With DFT (r2SCAN), we obtain for Ti3SiN2 (P6_3/mmc) a V/N of 11 Å3/atom. Calculations on W4Sb2Se11 (P3) with optB86b-vdW yield a V/N of 25 Å3/atom. With DFT (r2SCAN), we obtain for Al4GeC2 (Pnma) a V/N of 15 Å3/atom. Calculations on CuGaAlPN4 (I-4) with DFT (r2SCAN) yield a V/N of 10 Å3/atom. With DFT (r2SCAN), we obtain for LiBaB8 (P4/nmm) a V/N of 10 Å3/atom.